vacant O site in low-density amorphous InGaZnO₄ (mass density 4.75 g/cm³), model 1 (168 atoms/cell) / r²SCAN (remark: a learned potential made the glass; not checked against measurements; the RPA puts such levels lower in energy) / E_C − ε(+2/0) with each charge state at its lowest-energy site: 0.03 eV